Calculated properties

TaSiCSn in Pmm2, at 10 GPa by PET-MAD-S 1.6 (machine-learned potential) => atomic volume 16 Å3/atom